Calculated properties

| crystal | symmetry | theory | CBM effective mass [m_0] |
|---|---|---|---|
| Rb4CsICl4 | Imm2 | r²SCAN+D3(BJ)-ATM | 0.41 |